Compound & Symmetry & Case & Method & Remark & Specific surface energy [J m-2] \\
\hline
BaSrMo2O6 & P4/mmm & (001) surface & DFT (r2SCAN) & - & 1.31 \\
Na4PbBi3 & Pmma & (120) surface & r2SCAN+rVV10 & perhaps lowered by a distortion & 0.48 \\
cadmium selenide & P6₂22 & (101̄3) surface & r2SCAN+rVV10 & - & 0.52 \\
Y3ScO6 & R3 & (11-20) surface & r2SCAN+rVV10 & - & 1.61 \\
Ca₂Si₂As₃P & C2 & (111̄) surface & DFT (r2SCAN) & - & 0.63 \\
La2GaN3 & C2/c & (11-1) surface & DFT (r2SCAN) & - & 1.20 \\
BiScTe3 & R3m & (11-20) surface & r2SCAN+rVV10 & - & 0.67 \\
CdSnAsP & Cc & (22-1) surface & DFT (r2SCAN) & - & 0.69 \\